{"compound": "CO₂/Si₀.₅Ge₀.₅(100) adsorption system, clean p(2×2) substrate with buckled dimers", "system": "associative (non-dissociative) adsorption at 0.82 nm⁻²", "method": "RPBE-D3//r²SCAN+rVV10", "remark": "the same calculation in r2SCAN+rVV10 missed its lab check; one random arrangement of the alloy", "adsorption energy (negative if bound) [eV]": -0.21}
{"compound": "BH₃ adsorbed on the Ir(111) surface precovered with 21.3 × 10^14 B atoms/cm²", "system": "periodic surface cell of 1.03 square nanometres", "method": "RPBE//rev-vdW-DF2", "remark": "the same calculation in rev-vdW-DF2 missed its lab check on clean surfaces; the surface itself rearranges; the search may have missed a lower arrangement of the layer", "adsorption energy (negative if bound) [eV]": -1.78, "change in adsorption energy from the clean surface (positive if weaker) [eV]": 0.37}
{"compound": "AlMe3 adsorbed on Cu(100), with half a layer of Cl in fourfold hollows (c(2×2))", "system": "associative (non-dissociative) adsorption at 0.99 nm⁻²", "method": "rev-vdW-DF2", "remark": "not checked against measurements; counts from the monomer, though the vapour can be largely dimers", "adsorption energy (negative if bound) [eV]": -0.46}
{"compound": "trimethyl(pyrrolidino)silane adsorbed on TiN(111), with a full layer of O in the places of the next N, and H on one O in three", "system": "associative (non-dissociative) adsorption at 1.08 nm⁻²", "method": "r²SCAN+rVV10", "remark": "not checked against measurements; an idealized termination; at best metastable, as a reacted form is lower in r2SCAN+rVV10", "adsorption energy (negative if bound) [eV]": -0.76}
{"compound": "Si(OEt)4 adsorbed on hydroxylated α-Al2O3(0001), with 15.3 bridging OH per nm²", "system": "associative (non-dissociative) adsorption at 0.73 nm⁻²", "method": "r²SCAN+rVV10", "remark": "not checked against measurements", "adsorption energy (negative if bound) [eV]": -1.13}
{"compound": "Al(C2H5)2Cl adsorbed on Al/Sc-terminated Al3Sc(111)", "method": "r²SCAN+rVV10//rev-vdW-DF2", "remark": "the same calculation in rev-vdW-DF2 missed its lab check", "adsorption energy (negative if bound) [eV]": -1.74, "formation energy (against Al(s), CH4(g), HCl(g) and H2(g)) [eV]": 0.27}
{"compound": "HF on the (101) face of fluorinated anatase TiO₂ with 5.2 terminal F and 5.2 bridging F per nm²", "system": "associative (non-dissociative) adsorption at 0.86 nm⁻²", "method": "RPBE-D3//r²SCAN+rVV10", "remark": "not checked against measurements", "adsorption energy (negative if bound) [eV]": -0.18}
{"compound": "AlCl₃ adsorbed on hydroxylated tetragonal SrTiO₃(001), SrO-terminated, with 3.3 OH bridging two Sr and 3.3 lattice OH per nm²", "system": "associative (non-dissociative) adsorption at 0.83 nm⁻²", "method": "HSE06-D3//r²SCAN+rVV10", "remark": "not checked against measurements; the real surface's reconstruction is left out; counts from the monomer, though the vapour can be largely dimers; the surface is metastable, as it has a lower form", "adsorption energy (negative if bound) [eV]": -4.51}
{"compound": "B₂H₆ adsorbed on the clean Si-Co-Si-terminated CoSi₂(111) surface", "system": "associative (non-dissociative) adsorption at 0.91 nm⁻²", "method": "rev-vdW-DF2", "remark": "not checked against measurements; at best metastable, as a reacted form is lower in r2SCAN+rVV10", "adsorption energy (negative if bound) [eV]": -0.24}
{"compound": "PhSH adsorbed on Si(100)-(2×1), with one Cl on each dimer atom", "system": "coverage 0.85 per nm², intact", "method": "RPBE-D3//r²SCAN+rVV10", "remark": "not checked against measurements", "adsorption energy (negative if bound) [eV]": -0.35}
{"compound": "HCN adsorbed on Ru(10-11)", "method": "r²SCAN+rVV10//rev-vdW-DF2", "remark": "the same calculation in rev-vdW-DF2 missed its lab check", "adsorption energy (negative if bound) [eV]": -2.66, "formation energy (against CH4(g), NH3(g) and H2(g)) [eV]": 0.92}
{"compound": "PH₃ on β-Si₃N₄(0001) with 6.0 F and 6.0 NH per nm²", "system": "associative (non-dissociative) adsorption at 0.67 nm⁻²", "method": "rev-vdW-DF2//r²SCAN+rVV10", "remark": "not checked against measurements", "adsorption energy (negative if bound) [eV]": -0.28}
{"compound": "HfI₄/RuAl(110), clean surface", "system": "associative (non-dissociative) adsorption at 1.00 nm⁻²", "method": "r²SCAN+rVV10", "remark": "this method missed its lab check; partly dissociated, with a bond stretched by over 18%", "adsorption energy (negative if bound) [eV]": -5.26}
{"compound": "Hf(NMe2)4 adsorbed on hydroxylated monoclinic HfO2(001), with 7.6 bridging OH per nm²", "system": "associative (non-dissociative) adsorption at 0.95 nm⁻²", "method": "ωB97M-V//r²SCAN+rVV10", "remark": "not checked against measurements; at best metastable, as a reacted form is lower in r2SCAN+rVV10", "adsorption energy (negative if bound) [eV]": -2.74}
{"compound": "CH₂CCH₂(ads) on IrSi(011) (b < a < c setting) with outermost Si layer", "method": "optB88-vdW//rev-vdW-DF2", "remark": "the same calculation in rev-vdW-DF2 missed its lab check", "adsorption energy (negative if bound) [eV]": -1.69, "formation energy (against CH4(g) and H2(g)) [eV]": 2.95}
{"compound": "SiMe2(NMe2)2 adsorbed on bare α-quartz SiO2(0001), closed by siloxane bridges", "system": "associative (non-dissociative) adsorption at 0.70 nm⁻²", "method": "r²SCAN+rVV10", "remark": "not checked against measurements", "adsorption energy (negative if bound) [eV]": -0.50}
{"compound": "Ru(EtCp)2 adsorbed on a free monolayer of h-BN", "system": "coverage 0.74 per nm², intact", "method": "RPBE-D3//r²SCAN+rVV10", "remark": "not checked against measurements", "adsorption energy (negative if bound) [eV]": -0.68}
{"compound": "MoF₆ on NH/Mo(110) at a precoverage of 5.3 NH/nm²", "system": "periodic surface cell of 1.12 square nanometres", "method": "optB88-vdW//rev-vdW-DF2", "remark": "the same calculation in rev-vdW-DF2 missed its lab check on clean surfaces; the layer rearranges into a higher form than its reference, and a lower one may exist", "adsorption energy (negative if bound) [eV]": -2.80, "change in adsorption energy from the clean surface (positive if weaker) [eV]": 0.01}
{"compound": "N₂O adsorbate on Pt(111)", "method": "RPBE//rev-vdW-DF2", "remark": "the same calculation in rev-vdW-DF2 missed its lab check", "adsorption energy (negative if bound) [eV]": 0.28, "formation energy (against NH3(g), H2O(g) and H2(g)) [eV]": 4.65}
{"compound": "O₂/Pd(111), clean surface", "system": "associative (non-dissociative) adsorption at 0.95 nm⁻²", "method": "rev-vdW-DF2", "remark": "the same calculation in r2SCAN+rVV10 missed its lab check", "adsorption energy (negative if bound) [eV]": -1.03}
{"compound": "AlCl adsorbed on Al/Rh-terminated RhAl(110)", "method": "r²SCAN+rVV10//rev-vdW-DF2", "remark": "the same calculation in rev-vdW-DF2 missed its lab check", "adsorption energy (negative if bound) [eV]": -3.56, "formation energy (against Al(s), HCl(g) and H2(g)) [eV]": -2.79}
{"compound": "CH3F adsorbed on Al/Ni-terminated NiAl(110)", "method": "optB88-vdW//rev-vdW-DF2", "remark": "the same calculation in rev-vdW-DF2 missed its lab check", "adsorption energy (negative if bound) [eV]": -0.30, "formation energy (against CH4(g), HF(g) and H2(g)) [eV]": 0.78}
{"compound": "cyclo[C(CH2CH3)CH2CH2CH2CH] adsorbed on Rh(211)", "method": "RPBE//rev-vdW-DF2", "remark": "the same calculation in rev-vdW-DF2 missed its lab check", "adsorption energy (negative if bound) [eV]": -0.46, "formation energy (against CH4(g) and H2(g)) [eV]": 6.34}
{"compound": "AlMe3 adsorbed on a free monolayer of WS2", "system": "associative (non-dissociative) adsorption at 0.72 nm⁻²", "method": "ωB97M-V//r²SCAN+rVV10", "remark": "not checked against measurements; counts from the monomer, though the vapour can be largely dimers", "adsorption energy (negative if bound) [eV]": -0.61}
{"compound": "MoO₂Cl₂-adsorbed hydroxylated m-ZrO₂ (1̄11) surface, 4.5 bridging OH groups/nm²", "system": "associative (non-dissociative) adsorption at 0.75 nm⁻²", "method": "r²SCAN+rVV10", "remark": "not checked against measurements; a bond of the surface opens", "adsorption energy (negative if bound) [eV]": -2.67}
{"compound": "Mo(CO)6 adsorbed on bare W(110)", "system": "coverage 0.88 per nm², intact", "method": "vdW-DF2", "remark": "the same calculation in r2SCAN+rVV10 missed its lab check; at best metastable, as a reacted form is lower in r2SCAN+rVV10", "adsorption energy (negative if bound) [eV]": -1.73}
{"compound": "HBr adsorbed on bare α-MoO3(010)", "system": "coverage 0.77 per nm², intact", "method": "rev-vdW-DF2//r²SCAN+rVV10", "remark": "not checked against measurements", "adsorption energy (negative if bound) [eV]": -0.14}
{"compound": "Al(CH2CHCH2)I2 adsorbed on Al/Co-terminated CoAl(110)", "method": "r²SCAN+rVV10//rev-vdW-DF2", "remark": "the same calculation in rev-vdW-DF2 missed its lab check; an adsorbate has partly split; close to its periodic image, so may depend on the cell's size; some starts fell apart, so it may be short-lived; the slab's lower magnetic state isn't used", "adsorption energy (negative if bound) [eV]": -4.12, "formation energy (against Al(s), CH4(g), HI(g) and H2(g)) [eV]": -2.37}
{"compound": "InMe3 adsorbed on bare wurtzite ZnO(10-10)", "system": "associative (non-dissociative) adsorption at 0.75 nm⁻²", "method": "rev-vdW-DF2//r²SCAN+rVV10", "remark": "not checked against measurements; partly dissociated, with a bond stretched by over 18%; at best metastable, as a reacted form is lower in r2SCAN+rVV10", "adsorption energy (negative if bound) [eV]": -1.64}
{"compound": "O* on clean GaSb(110)", "system": "adsorbate loading of 0.63 per nm²", "method": "RPBE-D3//r²SCAN+rVV10", "remark": "the same calculation in r2SCAN+rVV10 missed its lab check", "adsorption energy (negative if bound) [eV]": -4.47, "adsorption energy (against half a free O2 molecule) [eV]": -1.57}
{"compound": "HF/InP(110), clean surface", "system": "associative (non-dissociative) adsorption at 0.68 nm⁻²", "method": "ωB97M-V//r²SCAN+rVV10", "remark": "the same calculation in r2SCAN+rVV10 missed its lab check", "adsorption energy (negative if bound) [eV]": -0.60}
{"compound": "TiBr₄/Co(0001), clean surface", "system": "associative (non-dissociative) adsorption at 1.19 nm⁻²", "method": "rev-vdW-DF2", "remark": "the same calculation in r2SCAN+rVV10 missed its lab check", "adsorption energy (negative if bound) [eV]": -3.06}